Ge4SSe3 [Pm], at 6 GPa by rev-vdW-DF2 → lattice parameter a 4.071 Å, b-axis length 3.782 Å, c-axis length 10.42 Å, mass density 5.791 g/cm³, average distance from each atom to its closest neighbor 2.513 Å, shortest bond length from Ge to its first coordination sphere 2.406 Å
GeSi3O8 [P321], P321 order with 50% unlike pairs by PBE+D3 → theoretical energy band gap 5.14 eV
Mo1 S1 Se1, sheet by PBEsol (remark: doubtful) → ionisation energy 5.44 eV
Co2Cu [I4/mmm] by EAM (force field) → bulk modulus B 154 GPa
Ba3Ti2SnO9 [Pmm2], +3% uniaxial strain along [010] by MACE-MPA-0 (machine-learned potential) → V/N 14.0 Å³ per atom
cubic barium metatitanate [Pm-3m], +2.25% shear strain between [001] and [110] by PBEsol0 → theoretical energy band gap 3.69 eV [experiment: unstrained BaTiO3 (Pm-3m): band gap = 3.41 eV (thermal gap from high-temperature equilibrium conductivity (above 600 C), conductivity minimum vs PO2)]
Cd1 Mg2 O6 Zn3 [Cm] by PBEsol (remark: doubtful) → harmonic average of the effective mass of holes over crystal directions 0.650 m_e
S4 W1 Zr1 [P-6m2], +1.5% biaxial strain in the (0001) plane by PBE+D3(BJ) → strain energy 6.588 meV/atom, mean in-plane normal stress in the tension-positive convention 3.498 GPa
Al1 Bi2 Ga1 [R3m] by PET-OMat-S (machine-learned potential) → elastic modulus C44 18.06 GPa, Voigt-Reuss-Hill Poisson ratio ν_VRH 0.260, polycrystalline P-wave velocity 3.179 km s⁻¹, polycrystalline shear wave velocity 1.811 km s⁻¹, ΘD (elastic) 185.4 K
Al3 Ga2 N6 Sc1 [Cm] by PBEsol → mass density 4.257 g/cm³, average distance from each atom to its closest neighbor 1.919 Å, lattice parameter a 11.66 Å, b-axis length 3.195 Å, c-axis length 7.541 Å, β (conventional cell) 104.0 degrees
FeCoNi2 [F-43m], at 9 GPa by revPBE → theoretical energy band gap 0.00 eV
tin(II) oxide [Cmce], started as Cmce by vdW-DF-cx → theoretical direct band gap 1.732 eV [experiment: SnO (P4/nmm): smallest direct gap = 2.5 eV]
Mo1 O6 Te1 [P4/mbm] by SevenNet-0 (machine-learned potential) → V/N 13.5 Å³ per atom
Sc5Al3N8 [Pm], -2.4% biaxial strain in the (001) plane, other dimensions held by PBE → mean in-plane normal stress in the tension-positive convention -14.47 GPa
C3 Ge5 Si8 [Pm], at 8 GPa by r2SCAN → V/N 16.1 Å³ per atom
Fe1 Li2 O2 [Immm] by PBEsol → bulk modulus B 100 GPa
orthorhombic platinum monosilicide by r2SCAN → DOS within ~0.2 eV of EF 0.220 states/eV per atom
Hf2 S2 Se4 Zr1 [Cm] by PET-MAD-S 1.6+D3(BJ) (machine-learned potential) → wavenumber of the lowest-lying optical phonon at the Brillouin zone centre (negative if imaginary) 52.84 cm⁻¹
hafnium(IV) selenide, sheet by HSE06@PBE → ionisation energy 6.03 eV
hafnium(IV) carbide [R3m], -1.2% biaxial strain in the (11-20) plane by PBEsol → V/N 15.3 Å³ per atom
Al1 In1 N2 [P3m1] by PET-OMAD-S (machine-learned potential) → formation energy from the elements -0.46 eV atom⁻¹
Ca1 Hf1 O6 Sn1 Sr1 [F-43m], on the lattice of BaCaHfSnO6 by PBEsol → average distance from each atom to its closest neighbor 2.216 Å, mean Sr-site bond distance (CN = 12) 2.895 Å
vanadium(III) nitride [Fm-3m] by r2SCAN (remark: without LO-TO splitting) → top zone-centre optical mode 384 cm⁻¹
ReSSe, sheet by PET-OMat-S (machine-learned potential) (remark: without LO-TO splitting) → top zone-centre optical mode 368 cm⁻¹